formula  space group  case  method  remark  ionization energy [eV]  experiment
Cs2WCl6  -  (110)-oriented film, about 7 Å thick, with I for the outermost Cl  HSE06  -  4.81  -
rock-salt CsCl  Fm-3m  (001) surface, 13.8 Å film  HSE06@PBE  -  6.79  CsCl (Pm-3m): ionisation energy = 7.71 eV (photoelectric threshold)
ZnAl2P2I2  -  2D form  HSEsol  doubtful  5.75  -
As2Se3  P21/c  2D form, 1 layer  HSE06  -  5.75  -
AgGaS2  -  (110)-oriented film, about 8 Å thick (on the ordered crystal's own axes)  LDA  -  6.19  -
Cu2CdTiS4  I-42m  (100) slab, 5.4 Å film  PBEsol  -  5.99  -
Mg4I5Br3  Cm  2D form, 1 layer  r2SCAN+D3(BJ)  -  6.77  -
Cs2PdI6  I4/mmm  (100) slab, 8.9 Å film  HSE06@PBE  -  6.49  -
Li4NCl  R-3m  (11-20) slab, 7.2 Å film  LDA  -  3.73  -
BaPI  Cc  (010) slab, 12.7 Å film  revPBE+D3(BJ)  doubtful: the cells may differ in a second way, such as a distortion that only some of them made, so their differences needn't come from the stated change  3.93  -
CdAs  Pbca  (001) surface, 8.0 Å film  HSE06  -  5.03  -
LaTaO4  P2/c  (010) slab, 5.7 Å film  HSE06@PBE  -  7.94  -
GaTe  -  neutral V_Ga in a sheet, under +2.4% of biaxial strain in its plane, 36-atom cell  HSE06  doubtful  5.53  -
HfO2  P-3m1  sheet, 1 layer  r2SCAN  -  8.29  -
Cd2SeTe  P3m1  (11-20) slab, 4.4 Å film  HSE06@PBE  -  6.23  -
SnO  Pnma  2D form, 4 layers  rVV10  -  5.07  SnO (P4/nmm): ionisation energy = 4.65 eV (film, p-type, measured in air, photoelectron spectroscopy in air)